Calculated properties

Co3(AsO4)2 [I-4] by r²SCAN+U -> electron effective mass mn* (density of states) 0.28 m_e, 300 K effective density of conduction-band states NC 3.8e+18 cm^-3, separation between the lowest conduction band and the next one of the same spin 0.55 eV, separation between Ec↑ and Ec↓ 0.04 eV, hole mass 17 m_e, density-of-states mass md* for holes 12 m_e